{"formula": "powellite (CaMoO4)", "xc": "r²SCAN+rVV10", "shear modulus [GPa]": 43, "Young's modulus [GPa]": 110, "expt.": "shear modulus 39.9 GPa (powellite, single crystal, 298 K, isotropic average), Young's modulus 103 GPa"}
{"formula": "β-GaSe", "sg": "P63/mmc", "xc": "r²SCAN+D4", "shear modulus [GPa]": 19, "Young's modulus [GPa]": 47}
{"formula": "Co6Pt18BP3", "sg": "P4/mmm", "xc": "r2SCAN", "shear modulus [GPa]": 74, "Young's modulus [GPa]": 200}
{"formula": "NiPtO3", "sg": "R-3, no. 148", "xc": "r²SCAN+U", "shear modulus [GPa]": 79, "Young's modulus [GPa]": 210}
{"formula": "CaMg30CrO32", "sg": "P4/mmm, no. 123", "xc": "r²SCAN+U", "shear modulus [GPa]": 123, "Young's modulus [GPa]": 295}
{"formula": "Ir2Zn2B", "sg": "P4/mbm", "xc": "PBEsol", "shear modulus [GPa]": 74, "Young's modulus [GPa]": 200}
{"formula": "Li4Ni9O11", "sg": "R-3m, no. 166", "xc": "r²SCAN+U+rVV10", "shear modulus [GPa]": 88, "Young's modulus [GPa]": 218}
{"formula": "KYPd6Se8", "sg": "Pm-3, no. 200", "xc": "r2SCAN", "shear modulus [GPa]": 27, "Young's modulus [GPa]": 73}
{"formula": "Ag3Ga4O8", "sg": "R-3m, no. 166", "xc": "r2SCAN", "shear modulus [GPa]": 38, "Young's modulus [GPa]": 104}
{"formula": "Mg7Ti10N18", "sg": "C2, no. 5", "xc": "r2SCAN", "shear modulus [GPa]": 146, "Young's modulus [GPa]": 353}
{"formula": "Hf4ReOs3", "sg": "Im-3m, no. 229", "xc": "r2SCAN", "shear modulus [GPa]": 122, "Young's modulus [GPa]": 311}
{"formula": "La3ThTi2V2O12", "sg": "P1, no. 1", "xc": "r2SCAN", "shear modulus [GPa]": 73, "Young's modulus [GPa]": 192}